r2SCAN+U run on Cu3Mn3O8 (space group P4332) finished: volume per atom = 10.2 Å³/atom
r²SCAN run on BaSr₄Pt (space group C2/c, No. 15) finished: C44 = 11.9 GPa, C55 = 11.5 GPa, C66 = 8.0 GPa, C15 = 0.4 GPa, C25 = 1.5 GPa, C35 = -2.6 GPa
r²SCAN run on CrNi₁₂Ge₃ (space group P4/mmm, No. 123) finished: Js = 0.12 T, spin polarization of the density of states at the Fermi level = 40 %
r2SCAN+U run on Cs₂CeNp₃O₁₂ (space group R3̄m, No. 166) finished: volume per atom = 19.2 Å³/atom
r²SCAN run on Nb₆FeSn (space group Pm3̄, No. 200) finished: avg. Bader vol. (Nb) = 17.2 Å³, avg. Bader vol. (Fe) = 16.2 Å³, avg. Bader vol. (Sn) = 22.0 Å³
r2SCAN+U run on Ra₂MnUO₆ (space group Fm3̄m, No. 225) finished: average spin moment ms per Mn site including the moments it induces = 5 μB
r2SCAN+rVV10 run on C₂₆H₂₄Cd₂N₆O₁₄ (space group P1̄, No. 2) finished: shear modulus G = 6.0 GPa, elastic modulus (E) = 15.4 GPa, Poisson's coefficient ν = 0.28, crystal density = 1.92 g/cc, inverse volume compressibility = 7.0 GPa, universal elastic anisotropy (AU) = 6.6
r²SCAN run on YSc₅Rh₆ (space group Cmmm, No. 65) finished: spectral width of the indefinite-permittivity range = 0.00 eV, absorptive part ε2 of the interband dielectric function averaged from 800 to 2500 nm = 39
r²SCAN run on Sc₂FeCo₅B₂ (space group P4/mbm, No. 127) finished: plasma frequency ωp = 2.60 eV, square root of the mean-square Fermi velocity = 3.93 ×10⁵ m/s, bulk resistivity × electron mean free path = 31.2 ×10⁻¹⁶ Ω m², minimum unscreened plasma frequency = 1.99 eV, highest plasma frequency ωp in any direction = 3.51 eV, resistivity scaling figure of merit ρλ for the best axis = 19.3 ×10⁻¹⁶ Ω m²
r²SCAN run on Rh₂Pt₄Sb (space group C2/m, No. 12), 121Sb Mössbauer resonance finished: δ(Sb) relative to InSb = 2.87 mm/s, nuclear quadrupole coupling constant of antimony = -4.15 mm/s, Vzz at the Sb nucleus = 9.47 ×10²¹ V/m², electric field gradient asymmetry η at the antimony nucleus = 0.73
r²SCAN run on CuZn₂Ta₂O₈ (space group C2/c, No. 15) finished: magnetic moment = 0.08 μB/atom
r²SCAN run on FeCu₅Au₆ (space group Immm, No. 71) finished: magnitude of the spin contribution to the iron magnetic moment in the presence of SOC = 3.26 μB
r²SCAN run on Zr₂NbRu₃ (space group Cmmm, No. 65), 99Ru Mössbauer resonance finished: ⟨δ⟩ relative to Ru metal = -0.03 mm/s
r²SCAN run on Ni₅InP (space group P4/mmm, No. 123) finished: shear modulus G = 81.3 GPa, elastic modulus (E) = 213 GPa, Poisson's coefficient ν = 0.31, crystal density = 8.59 g/cc, inverse volume compressibility = 189 GPa, universal elastic anisotropy (AU) = 0.28
r²SCAN run on Zr₃Ni₁₂In (space group P4/mmm, No. 123) finished: C11 = 268 GPa, C12 = 139 GPa, C13 = 144 GPa, C33 = 263 GPa, C44 = 108 GPa, C66 = 105 GPa
r2SCAN+rVV10 run on La₅Ge₂P₂ (space group Cmce, No. 64) finished: mean energy of the filled germanium 4p states measured from the Fermi level = -1.92 eV, n(P 3p) per atom summed over filled states = 3.8, mean energy of the filled phosphorus 3p states measured from the Fermi level = -2.72 eV
r²SCAN run on HfOsAs (space group P-62m) finished: λ at the reflectance dip = 740 nm, dip reflectivity R_dip = 46 %
r2SCAN+rVV10 run on Cs₂Pu₂Cl₇ (space group Cmmm, No. 65) finished: m(Pu) = 5.16 μB
r²SCAN run on ZrPdPt4 (space group Cmcm) finished: Fermi-level density of states = 0.57 per eV per atom
r2SCAN+U run on SrMnTi(PO₄)₃ (space group Cc, No. 9) finished: n(O 2p) per atom summed over filled states = 5.0, band center ε_2p − E_VBM of occupied O states = -3.85 eV
r2SCAN+rVV10 run on telluronevskite (Bi₃TeSe₂) finished: Fermi-level density of states = 0.049 per eV per atom
r²SCAN run on Ti₁₀CoSb₅ (space group I422, No. 97) finished: C11 = 239 GPa, C12 = 94.1 GPa, C13 = 64.8 GPa, C33 = 208 GPa, C44 = 51.1 GPa, C66 = 88.5 GPa
r²SCAN run on CaAgVO4 (space group P21/m) finished: Vzz at the Ag nucleus = -16.2 ×10²¹ V/m², electric field gradient asymmetry η at the silver nucleus = 0.19, Vzz at the Ca nucleus = -1.04 ×10²¹ V/m², electric field gradient asymmetry η at the calcium nucleus = 1, Ca quadrupolar coupling constant CQ (absolute value) = 1.02 MHz, highest Ca NQR frequency = 0.196 MHz
r2SCAN+rVV10 run on AuScSnSe₃ (space group Pnma, No. 62) finished: first-neighbor distance r(Au–Se) = 2.42 Å, first-neighbor distance r(Sc–Se) = 2.69 Å, first-neighbor distance r(Sn–Se) = 2.78 Å
r2SCAN+rVV10 run on Ca₂GaBi₂ (space group Cmc2₁, No. 36) finished: DOS at EF with SOC = 0.14 per eV per atom
r2SCAN+U run on NiIn2SnO6 (space group R3) finished: K/μ = 2.38, longitudinal elastic wave velocity (vl) = 6.25 km s⁻¹, S-wave velocity VS = 3.24 km s⁻¹, average speed of sound = 3.63 km s⁻¹, Debye temp. = 473 K, κ_min = 1.4 W/mK
r2SCAN+U+rVV10 run on KAgCrCl₆ (space group C2, No. 5) finished: calculated minimum direct band gap = 0.62 eV
r²SCAN run on Zr2Ta3W (space group R-3m) finished: σ_abs/V for a small spherical nanoparticle in water at λ = 400–700 nm = 10 μm²/μm³, σ_abs/V for a small spherical nanoparticle in water at λ = 700–1350 nm = 4.8 μm²/μm³
r²SCAN run on ZrTi3Nb3 (space group P21/m) finished: PDOS(EF) of zirconium 4d orbitals per eV per atom of Zr = 0.91, PDOS(EF) of titanium 3d orbitals per eV per atom of Ti = 1.20, PDOS(EF) of niobium 4d orbitals per eV per atom of Nb = 1.07
r²SCAN run on TbTm₃(PO₄)₄ (space group Cm, No. 8) finished: volume per atom = 11.6 Å³/atom
r2SCAN+U run on Ra₂MnGe₂O₇ (space group P4̄2₁m, No. 113) finished: volume per atom = 17.5 Å³/atom
r²SCAN run on K₂W₂O₇ (space group P2₁/c, No. 14) finished: C44 = 25.5 GPa, C55 = 57.7 GPa, C66 = 15.3 GPa, C15 = 7.0 GPa, C25 = -2.7 GPa, C35 = -0.5 GPa